Formula & Symmetry & Case & Method & Remark & Result \\
\hline
Ba₂Ca₂PBiO & No. 107 & neutral V_{P}, 35-atom supercell, elemental reference states & vdW-DF2 & doubtful: it includes the strain energy of another functional's geometry & defect formation enthalpy ΔH_f 4.01 eV \\
BaHg₂ & No. 74 & Au_{Hg}, 1/16 substitution & r²SCAN & doubtful: the cells may differ in a second way, such as a distortion that only some of them made, so their differences needn't come from the stated change & cell parameter a 5.122 Å; lattice parameter b 8.426 Å; unit-cell edge length c 8.905 Å; mean distance between the dopant and its 10 nearest neighbours 3.444 Å; change in average atomic volume 1.704 % \\